Compound	Space group	Functional	Result	measured
KTl2NbTe4	I-42m	r²SCAN+rVV10	formation enthalpy -0.57 eV atom⁻¹	-
Ti4RhAg intermetallic	P4/mmm	r2SCAN	formation enthalpy -0.34 eV atom⁻¹	-
tetragonal germanium(IV) sulfide	I-42d	r²SCAN+D4	formation enthalpy -0.40 eV atom⁻¹	GeS2 (phase not stated): formation enthalpy -125.4 kJ/mol (298 K)
trisodium borate	P2_1/c	PBEsol, of the electrons alone, at long wavelengths	n 1.584; birefringence 0.083	-